Simulation summary

When FeCoF6 (R-3) is calculated with WC, the average DOS within approximately ±0.2 eV of the Fermi level is 0.961 states/eV per atom, the spin polarisation near the Fermi level is 100 % and the maximum site-projected spin moment is 3.965 Bohr magnetons. We ran MACE-MPA-0+D3(BJ) (machine-learned potential) on monoclinic MgO4SnZn (Cm, #8) and found that its enthalpy of formation is -2.07 eV/atom. We ran BEEF-vdW on MgZnSe2 (P4/mmm) and found that its bulk modulus K is 61 GPa. When tetragonal FIRb (I4/mmm, #139) is calculated with PET-MAD-S 1.6 (machine-learned potential), the Hill shear modulus is 7.05 GPa, the aggregate Young's modulus Y (VRH) is 19.02 GPa, the stiffness matrix element C11 is 32.35 GPa, the stiffness matrix element C12 is 8.14 GPa, the stiffness matrix element C13 is 13.04 GPa and the stiffness matrix element C33 is 70.71 GPa. We ran HSE06 on tetragonal Zr2Si (dizirconium silicide) (I4/mcm, #140) (uniaxially strained by +0.75% along [001]) and found that its calculated band gap is 0.00 eV. When unstrained Zr2Si (tetragonal, I4/mcm) is measured, the band gap is 0 eV (metallic, no gap). We ran r²SCAN+D3(BJ) on Pd3TeSSe4 (P3m1) (+1% biaxial strain in the (0001) plane) and found that its strain along the (0001) plane normal is -1.249 %. We ran r2SCAN on hexagonal NaNbS2 (P-6m2, #187) (-3% (0001) biaxial strain, out-of-plane dimension fixed) and found that its CBM effective mass is 0.50 m_0. When monoclinic Ca2LaNbO6 (C2/m, #12) is calculated with r2SCAN, the V/N is 14.3 Å^3/atom. We ran r2SCAN on tetragonal Ca2CsKP2 (P4mm, #99) and found that its enthalpy of formation is -0.96 eV/atom. When monoclinic Al2Ti2W (C2/m, #12) (biaxial ε∥ = +1.2%, (001) plane) is calculated with PET-OMat-S (machine-learned potential), the strain energy Es is 3.793 meV/atom and the average in-plane stress (σxx + σyy)/2 (tensile > 0) is 3.079 GPa. When TlPtBiO6 (P312) (-0.8% biaxial strain in the (10-10) plane) is calculated with PBEsol, the V/N is 13.1 Å^3/atom. When trigonal Se6Ti2W (P-31m, #162) is calculated with PBEsol, the enthalpy of formation is -0.70 eV/atom.